compound; system; method; remark; total spin moment in charge state -1 [Bohr magnetons]; shortest bond length of the N atom, to C, charge state -1 [Å]; IAO partial charge on N (charge state -1) [e]; max. Hirshfeld spin per atom (N, q = -1) [Bohr magnetons]
N_Si at a Si dangling-bond site backed by three C atoms near the SiO₂/4H-SiC{0001} interface; distance from interface 1 0.8 Å, within 4H-SiC, (0001) Si-face in contact with SiO₂; HSE06; one site in one model; 1; 1.504; -0.34; 0.52